When the reaction AlEt3 → AlEt2* + Et* (AlEt3 = triethylaluminium) at a full inhibitor layer of aniline (bound by aniline → C6H6N* + ½ H2; 1.9 per nm²), less one molecule per cell, on bare (0001) face of ruthenium (1.57 nm² of surface per supercell) is calculated with r2SCAN+rVV10 (remark: an unconfirmed saddle), the Bader atomic charge of the Ru atom taking part in the reaction, at the transition state is 0.08 e, the Bader atomic charge of the Al atom taking part in the reaction, at the transition state is 2.09 e and the Bader atomic charge of the C atom taking part in the reaction, at the transition state is -0.25 e.